DFT results

Formula  Space group  Functional  Density of states within about 0.2 eV of the Fermi level [states/eV per atom]  Shear modulus (Hill average) [GPa]  Young's modulus (Hill average) [GPa]  Elastic constant C11 [GPa]  Elastic constant C12 [GPa]  Elastic constant C13 [GPa]
HfNiGe$_2$  P4/nmm, No. 129  r²SCAN  0.561  75.08  190.2  221.4  83.58  104.8